First-principles data

ωB97M-V//r2SCAN+rVV10 predicts that CF$_2$ adsorbed on α-quartz SiO$_2$(10$\bar{1}$0) with 7.6 vicinal silanol groups per square nanometre (coverage 0.76 per nm², reacted: CHOF2 (with OH from the surface, on Si)) (remark: the same calculation in r2SCAN+rVV10 missed its lab check; other products may be lower) has a reactive adsorption energy from the gas (negative if exothermic) of -1.00 eV.
PBEsol ΔSCF on r2SCAN+rVV10 geometries predicts that an F atom (bonded to Sn, and to 2 Cu of the surface) of intact adsorbed SnF4 on pristine copper (111) substrate (adsorbed at an areal density of 1.14/nm²) (remark: its lab check passed, but had no case like this; partly dissociated, with a bond stretched by over 18%) has a core-level F 1s binding energy (from the Fermi level, calibrated to one measured line) of 683.64 eV.
HISS predicts that substitutional As on the Al site in wurtzite aluminum nitride (spin magnetic moments of 1 and 0 μB in charge states +1 and 0, respectively) (remark: one charge is never the lowest (negative U); one vibration describes it poorly; other motions may carry the capture; such barriers missed their lab check, and real ones can be far lower) has a Marcus capture barrier (electron capture at charge +1) of 0.45 eV.
PBEsol on HSE06 geometries gives substitutional Sn on the In site adjacent to substitutional N on the O site in c-indium oxide (charge +1, spin 1/2, on the In site with 6 O at a mean 2.18 Å, about C1 symmetry, nucleus: In with 5 O at 2.16 to 2.23 Å and 1 N at 2.17 Å, 2.17 Å from the atom with the most spin) a quadrupole coupling eQVzz/h of ¹¹⁵In of -145 MHz and a net spin on the atom (in its Voronoi cell) of -0.005 electrons.
PBEsol on r2SCAN geometries predicts that Ti_i in Si-rich a-SiN:H with 13 at.% H (charge: 0, configurational average over supercells) (remark: not checked against measurements; the glass is a bond-switching model; a lower path may be missing; an electronic state is unsure) has a barrier to migrate 10 Å from its lowest site of 3.37 eV.
LC-ωPBE-D3(BJ)/SMD//B3LYP-D4 predicts that H$_2$O$_2$-mediated Sc–O bond scission in the Sc$_2$O$_3$ model cluster ScF$_2$(H$_2$O)-OSc(OH)$_2$(H$_2$O) in water without cleavage of the etchant's O–O bond (extra explicit H2O: 3, etchant: 1 mol/L, path: alternative to lowest found, mechanism: metal binds incoming group first) (remark: this method missed its lab check; the metal has fewer neighbors than in many solids, so may react far more easily than its film; the metal may hold too few waters; ωB97M-V's barriers on metals are below measured ones; forms with a further bridge, which can be much lower, were left out) has a Gibbs energy barrier at 25 °C (largest rise from the reactants or any minimum reached first) of 46.1 kJ/mol.
LAK on r2SCAN geometries predicts that an In atom (neighbours O at 2.15, 2.17, 2.17, 2.18, 2.26 and 2.37 Å; nearest metal Zn at 2.96 Å; 7.48 Å from the defect) at an O vacancy holding one H (charge 0; as H on metal; the missing O was bonded to 2 In and 2 Zn; nearest metals In at 2.0 Å, Zn at 2.1 Å, Zn at 2.3 Å, In at 2.6 Å and Zn at 2.7 Å) in a-In-Zn-O (cation ratio In:Zn = 1:3) (remark: not checked against measurements; a learned potential made the glass; it may ionize in a larger cell; the isotropic part lacks core polarization; this form is never the stable one in HSE06) has an isotropic ¹¹⁵In hyperfine coupling of 65.2 MHz, a principal ¹¹⁵In hyperfine value (smallest in size) of 64.9 MHz, a principal ¹¹⁵In hyperfine value (middle in size) of 65.2 MHz and a principal ¹¹⁵In hyperfine value (largest in size) of 65.5 MHz.
ωB97X-D3(BJ) predicts that an intermediate in the gas-phase ligand metathesis Rh(CH$_3$)$_2$Cl + Al(CH$_3$)$_3$ → Rh(CH$_3$)$_3$ + Al(CH$_3$)$_2$Cl (singlet, with both the reactant and the product bonds) has an entropy at 298 K and 1 bar relative to the separated reactants of -202.8 J/(mol K), a Rh-Al distance (additional bond between the two reactants) of 2.43 Å, a Rh-Al Mayer bond order (additional bond between the two reactants) of 0.38, a Rh-C distance (additional bond between the two reactants) of 2.59 Å, a Rh-C Mayer bond order (additional bond between the two reactants) of 0.18 and a total Hirshfeld charge on the first reactant's atoms of -0.08 e.